Computed values

Crystal	Space group	Case	Functional	Result
AlZn2AgSc4	C2, monoclinic	-	r2SCAN meta-GGA	density of states N(E) averaged over approximately EF ± 0.4 eV 0.697 states/eV per atom; energy per atom referenced to the R-3m atomic arrangement 0.822 meV/atom
MoNb3As6	Cm, monoclinic	-	TASK	density of states N(E) averaged over approximately EF ± 0.2 eV 0.339 states/eV per atom
Nb2PtSi2	Immm	-	DFT (PBEsol)	density of states N(E) averaged over approximately EF ± 0.2 eV 0.355 states/eV per atom; GH 116.2 GPa; polycrystalline Young's modulus (Hill) 296.8 GPa; VRH Poisson's ratio 0.277; longitudinal wave velocity of the polycrystalline aggregate 6.255 km/s; shear sound speed (polycrystalline) 3.474 km/s
Zn2NiMn	I4/mmm, tetragonal	under 3 GPa	DFT (PBEsol)	compression modulus 160 GPa
SnHgPbS3	P3m1, trigonal	-	r2SCAN meta-GGA	enthalpy of formation -0.40 eV atom⁻¹
SnCdMg2O4	Imm2, orthorhombic	-	r2SCAN meta-GGA	volume 16.2 Å^3/atom
C4H20B4I2N2O6	P-1, triclinic	under 3 GPa	MACE-MPA-0+D3(BJ) (machine-learned potential)	GH 7.04 GPa; polycrystalline Young's modulus (Hill) 19.39 GPa; VRH Poisson's ratio 0.377
Zn5Cu4Mn	P4/mmm, tetragonal	-	PET-OMat-S (machine-learned potential)	GH 44.09 GPa; polycrystalline Young's modulus (Hill) 116.4 GPa; elastic stiffness constant C11 158.0 GPa; elastic stiffness constant C12 65.34 GPa; elastic stiffness constant C13 98.64 GPa; elastic stiffness constant C33 127.7 GPa